* CuAu-ordered GaAlAs2 [P-4m2]: DFT (PBEsol) compression modulus 71 GPa
* titanium aluminum boride (Ti<sub>2</sub>AlB) [P6<sub>3</sub>/mmc]: r2SCAN meta-GGA compression modulus 117 GPa